Simulation summary

| crystal | space group | system | method | remark | substitution energy [eV] |
|---|---|---|---|---|---|
| Ga2In2As3Sb | Fmm2 | substitutional Ge on the Sb site, site fraction 1/4 | SOGGA | - | 0.61 |
| Hf4PdGa intermetallic | P4/mcc | substitutional Pt on the Pd site, site fraction 1/4 | HSE06 hybrid DFT | - | -0.97 |
| VPt3 | Pm-3m | Y substituting for V, 1 in 8 | DFT (PBEsol) | - | -1.73 |
| tin zirconium niobium sulfide SnZrNb2S8 | P3m1 | substitutional Al on the Sn site, site fraction 1/4 | HSE06+D3(BJ) | doubtful: it includes the strain energy of another functional's geometry | -1.13 |
| LaAuZn2In | I-4m2 | Mg substituting for In, 1 in 5 | PET-OMat-S (machine-learned potential) | - | 0.13 |
| antiperovskite La3InO | Pm-3m | Cd substituting for In, 1 in 8 | HSE06 hybrid DFT | - | 0.74 |
| yttrium aluminum germanide YAlGe | I4/mmm | substitutional Cd on the Al site, site fraction 1/10 | r2SCAN meta-GGA | - | 0.29 |
| MgCu4Sn | F-43m | Sb substituting for Sn, 1 in 4 | DFT (PBEsol) | - | 0.34 |
| gold cobalt sulfide AuCoS2 | P63/mmc | substitutional Ir on the Co site, site fraction 1/8 | HSE06 hybrid DFT | - | 0.06 |
| Sc3Ru2In3 | P-62m | Cd substituting for In, 1 in 9 | r2SCAN meta-GGA | - | 0.38 |
| scandium iridium telluride Sc6IrTe2 | P31m | substitutional Sn on the Ir site, site fraction 1/6 | PET-OMat-S (machine-learned potential) | - | 1.10 |
| sodium scandium indium chloride NaScIn2Cl6 | R3 | substitutional Cd on the In site (site 2 of 2), site fraction 1/8 | MACE-MPA-0 (machine-learned potential) | - | 1.05 |